Calculated properties

Formula  System  Functional  Remark  ⟨d(S–Ru)⟩ for bonds to the surface [angstrom]  Bader charge of the largest adsorbed moiety of a molecule, averaged over the molecules [e]  Inhibitor-induced change in the dipole moment of the cell, relative to the uninhibited surface, positive if its positive end points away from the surface [e Å]
pristine Ru(0001)  inhibitor layer of diethyl sulfide (bound by Et2S → C2H5S* + C2H5*), surface cell area 1.57 nm², 0.6 molecules nm⁻²  r2SCAN+rVV10  this form may be reached only by further steps  2.29  -0.26  0.77